First-principles data

At the r2SCAN+rVV10 level, Tl4RhSbCl12 in P4/mmm shows an electrons per atom (filled shells, Tl 6s) of 2.0, a band centre from the valence band top (filled shells, Tl 6s) of -3.55 eV, an electrons per atom (filled shells, Tl 6p) of 0.7, an electrons per atom (filled shells, Rh 4d) of 7.6, a band centre from the valence band top (filled shells, Rh 4d) of -2.05 eV and an electrons per atom (filled shells, Sb 5s) of 0.9.
According to r2SCAN+U, NiFeF4 in Pnc2 has a Neel temperature of 51 K, a mean field temperature of 68 K, a Curie Weiss temperature of -63 K, a magnon bandwidth of 17 meV, a fastest magnon speed of 3.8 km/s and a slowest magnon speed of 2.9 km/s.
At the r²SCAN level, Ti2PtCu in I4/mmm shows a quadrupole coupling size (Cu) of 5.81 MHz and a highest NQR line (Cu) of 2.90 MHz.
At the r²SCAN level, Rh5Pt6In in Cmmm shows a mean Bader basin volume (Rh) of 13.9 Å³, a mean Bader basin volume (Pt) of 16.3 Å³ and a mean Bader basin volume (In) of 12.8 Å³.
According to r²SCAN, TaNbO5 in Pnma has a quadrupole coupling size (Nb) of 11.6 MHz and a highest NQR line (Nb) of 1.90 MHz.
According to r²SCAN, Ca3Al2Ge2 in C2/m has an interband ε2 (0.5 eV) of 7.3, an interband ε2 (0.75 eV) of 10, an interband ε2 (1 eV) of 14, an interband ε2 (1.25 eV) of 13, an interband ε2 (1.5 eV) of 17 and an interband ε2 (2 eV) of 14.
At the r²SCAN level, Ca2YS3 in Immm shows a width of hyperbolic range of 0.00 eV and a mean interband ε2 from 800 to 2500 nm of 1.0.
According to r²SCAN, CaGaGe in C2/m has a mean interband ε2 from 800 to 2500 nm of 16.
According to r²SCAN, Ca5In4Al in P4/mmm has a permittivity at 633 nm (ε1) of -10 and a permittivity at 633 nm (ε2) of 13.
According to r2SCAN+rVV10, C15H17FeI2N2O3 in P-1 has a nearest neighbours (C–I) of 2.10 Å.
At the HSE level, ordered Hg0.5Cd0.5Te in Cm shows a calculated least direct gap of 0.72 eV, a calculated band gap with spin-orbit coupling of 0.42 eV and a calculated least direct gap with spin-orbit coupling of 0.42 eV.
According to r²SCAN, Mg4Rh5Ga in P4/mmm has an electrons per atom (filled shells, Rh 4d) of 8.7, a band centre from the Fermi level (filled shells, Rh 4d) of -1.91 eV, an electrons per atom (filled shells, Ga 4s) of 1.1, a band centre from the Fermi level (filled shells, Ga 4s) of -7.17 eV, an electrons per atom (filled shells, Ga 4p) of 2.2 and a band centre from the Fermi level (filled shells, Ga 4p) of -3.74 eV.
According to r²SCAN, WMo14Al in P4/mmm has a formation energy of 0.0 eV/atom.
At the r²SCAN level, hexagonal ZrO in P-62m shows a colour CIELAB (L*) of 81, a colour CIELAB (a*) of -6, a colour CIELAB (b*) of 7 and a colour CIELAB (C*) of 9.
According to r²SCAN, Na2Li2OsO6 in P-31m has an electron mass (in the ab plane) of 1.9 m_e and an electron mass (along c) of 1.7 m_e.
According to r2SCAN+U shifted to the HSE06 gap, Ca2FeSbO6 in P21/m has a refractive index at 589 nm (at 31° from a) of 2.04, a refractive index at 589 nm (at 31° from c) of 2.05 and a refractive index at 589 nm (along b) of 2.12.
At the r²SCAN level, ZrFe5B2 in Immm shows a states at the Fermi level per eV per atom of its element (Zr 4d) of 0.37, a states at the Fermi level per eV per atom of its element (Fe 3d) of 0.32 and a states at the Fermi level per eV per atom of its element (B 2p) of 0.13.
According to r²SCAN, Ca2Zn7In in P-4m2 has a colour CIELAB (L*) of 86, a colour CIELAB (a*) of -6, a colour CIELAB (b*) of 11 and a colour CIELAB (C*) of 13.
At the r²SCAN level, Ca4AgGa in C2/c shows a formation energy of -0.3 eV/atom.
According to r²SCAN, PdAu6Zn in I4/mmm has a nearest neighbours (Au–Zn) of 2.82 Å, a nearest neighbours (Pd–Au) of 2.82 Å and a nearest neighbours (Au–Au) of 2.84 Å.
At the r2SCAN+rVV10 level, C15H14O3 in Pc shows an electrons per atom (filled shells, C 2p) of 2.8, a band centre from the valence band top (filled shells, C 2p) of -5.43 eV, an electrons per atom (filled shells, H 1s) of 0.7, a band centre from the valence band top (filled shells, H 1s) of -5.89 eV, an electrons per atom (filled shells, O 2p) of 4.3 and a band centre from the valence band top (filled shells, O 2p) of -4.20 eV.
According to r2SCAN+rVV10, Y3Zr3RuBi2 in P-62m has a field gradient Vzz (Y) of -4.87 ×10²¹ V/m², a field gradient's asymmetry (Y) of 0.61, a field gradient Vzz (Zr) of 4.72 ×10²¹ V/m², a field gradient's asymmetry (Zr) of 0.47, a quadrupole coupling size (Zr) of 20.1 MHz and a highest NQR line (Zr) of 5.79 MHz.
According to r²SCAN, TiNbAu in P21/m has a states at the Fermi level of 0.80 per eV per atom.
According to r²SCAN, Fe6Ge2P in P-62m has a reflectance (450 nm) of 52 %, a reflectance (550 nm) of 59 %, a reflectance (633 nm) of 60 % and a reflectance (650 nm) of 60 %.